Crystal	Case	Functional	Remark	Relative Gibbs free energy of transition state 1 at 25 °C (Ge–F bond making, Ge–Ge bond breaking and H transfer, separated reactants = 0) [kJ mol⁻¹]	ΔG_TS2 relative to the free reactants (Ge-F bond forming, T = 25 °C) [kJ mol⁻¹]
breaking of the germanium–germanium bond in GeH2(GeH3)-GeH3 (a molecular model of germanium) by the HF2⁻ anion with the NH4⁺ cation in water	3 more waters included explicitly, 1 mol dm⁻³ etchant with its components already associated, proceeds directly with no adduct	PBE0-D3(BJ)/SMD//B3LYP-D4	this method missed its lab check; no saddle was found, so a constrained structure stands in for it; in ωB97M-V/SMD it lies below a neighboring minimum, so is no barrier from that side	155.8	155.5